{"formula": "LiPuZrS₄", "sg": "Imma, no. 74", "xc": "HSE", "calculated minimum vertical gap between the valence and conduction bands [eV]": 1.15}